We ran LAK on r2SCAN geometries on an O atom (bonded to 1 In and 2 Ga; to 3 Ga without the defect; 3.79 Å from the defect) at an O vacancy holding one H (charge -1; as H on metal; the missing O was bonded to 1 In, 1 Ga and 2 Zn; nearest metals Zn at 1.9 Å, Zn at 2.0 Å, Ga at 2.2 Å, In at 2.2 Å and Ga at 3.4 Å) in amorphous oxide with a metal composition of In:Ga:Zn = 1:4:1 (remark: such values missed their lab check; a learned potential made the glass; metals trap two of the electrons, and in HSE06 such forms are almost never as stable as charge +1; includes a lasting rearrangement of the glass) and found that its ¹⁷O quadrupole coupling C_Q (eQV_zz/h) is 5.32 MHz.
When the ligand transfer O* + COF2 → O-COF* + F*, which hands F to a top Sn atom (originally bonded to 5 O) on bare r-SnO$_2$(110) (r = rutile) (1.29 nm² cell) is calculated with RPBE//r2SCAN+rVV10 (remark: not checked against measurements; a barrierless path may exist; a higher saddle may lie on the way; sensitive to the slab's thickness; the saddle covers only a later part of the step), the reaction barrier with respect to the adsorbed reactant is 0.80 eV and the transition-state energy relative to the separated reactants is 0.37 eV.
We ran LAK on r2SCAN geometries on BP (F-43m) with Ge on 3.12% of the P sites (1.3×10²¹ cm⁻³) (periodic array of neutral dopants, at the undoped r2SCAN lattice, no spin-orbit coupling) (remark: the same calculation in HSE06 missed its lab check) and found that its calculated shift in band-gap energy when the undoped host is given as many holes, balanced by a uniform negative background charge is 0.021 eV, its conductivity effective mass of the undoped host with an equal hole concentration in jellium is 0.420 m₀ and its unscreened plasma energy E$_p$ of the host crystal with the same hole density compensated by jellium instead of dopant ions is 2.10 eV.
We ran r2SCAN on r2SCAN+rVV10 geometries on a Sn atom (in C6H18N3Sn; bonded to 3 N, and to 2 O of the surface) of the adsorbed product of the step O-H* + Sn(NMe2)4 → O-Sn(NMe2)3* + HNMe2 on hydroxylated wurtzite ZnO(10$\bar{1}$0) (OH_t 3.0 nm⁻², OH_br 3.0 nm⁻², H$_2$O 3.0 nm⁻²) (coverage 0.75 per nm²) (remark: the product may have lower forms) and found that its ground-state Bader charge of Sn is 2.27 e, its Bader charge of Sn with the core hole (hole charge included) is 2.50 e and its ΔN$_{Bader}$ of the adsorbate (core-hole state minus ground state, overestimates charge transfer) is 0.26.
We ran RPBE//rev-vdW-DF2 on the reaction Ru(CH3C(O)CHC(CH2)O)(acac)* → Ru(acac)* + CH3C(O)CHC(CH2)O* on Al/Ru-terminated RuAl(110) (acac: acetylacetonate) (remark: DFT didn't follow the whole path) and found that its activation barrier relative to the adsorbed reactant is 1.13 eV.
When EtSH adsorbed on bare α-Al2O3(1-102) (coverage 0.82 per nm², reacted: split into C2H5S (on Al) and H (on O), 1 S-H bond opened) is calculated with RPBE-D3//r2SCAN+rVV10 (remark: not checked against measurements; other products may be lower), the reactive adsorption energy relative to the gas-phase molecule (negative = exothermic) is -1.44 eV.
We ran HSE on a S–Sb defect pair (SSi–SbSi) in elemental silicon (Si) (charge 0, spin 1/2, about C3v symmetry, nucleus: S with 3 Si at 2.31 Å, part of the defect, 2.31 Å from the atom with the most spin) (remark: the cell is far too small for this state; the isotropic part lacks core polarization) and found that its ³³S HFC tensor principal component (smallest in magnitude) is 136 MHz, its principal component of A(³³S) with the second-largest magnitude is 136 MHz and its ³³S A-tensor eigenvalue with the largest absolute value is 144 MHz.
We ran ωB97M(2) with measured sublimation enthalpies and rev-vdW-DF2's formation energy of the solid on the reaction 2 Co(tmeda)Cl2(g) + SiCl4(g) + 4 H2(g) → Co2Si(s) + 2 tmeda(g) + 8 HCl(g) (tmeda: tetramethylethylenediamine) (remark: the same calculation in ωB97M-V missed its lab check) and found that its ΔH(298 K) of reaction is 4.70 eV.
When the removal of one surface atom as IrF(g) on initially bare Ir(100), after adsorbing 13.6 F per nm² (1.18 nm² cell) is calculated with r2SCAN+rVV10 (remark: not checked against measurements; an upper bound), the lowest-energy removal cost among the sites examined, any ligands taken off the surface is 6.76 eV.
When parallel bilayer GaSe-type InS, AbbA BccB to AbbA CaaC sliding pathway (sites lettered from the bottom, anions in capitals) is calculated with rev-vdW-DF2 (remark: the same calculation in r2SCAN+rVV10 missed its lab check), the domain wall (DW) width (shear type, Frenkel-Kontorova estimate) is 3.31 nm.
We ran r2SCAN on HSE06 geometries on Sc on Al's site next to a vacancy of Al in wurtzite AlN [P63mc] (charge 0, spin 3/2, about Cs symmetry) and found that its N↑ − N↓ summed over all Al atoms is 0.01 electrons, its N↑ − N↓ summed over all N atoms is 3.00 electrons and its N↑ − N↓ summed over all Sc atoms is 0.00 electrons.
We ran LAK on r2SCAN geometries on an H atom (of a hydroxyl; nearest O at 0.992 and 1.74 Å; its O has In at 2.15 Å (which has 6 O), In at 2.25 Å (6 O), In at 2.27 Å (6 O)) at interstitial H (charge +1; as a hydroxyl; nearest metals In at 2.6 Å, In at 2.6 Å, In at 2.6 Å, In at 2.7 Å and In at 2.8 Å) in a-In$_2$O$_3$ (remark: such values missed their lab check, which had only other elements; a learned potential made the glass) and found that its NQCC C_Q for ²H is 0.209 MHz and its electric-field-gradient (EFG) asymmetry η is 0.04.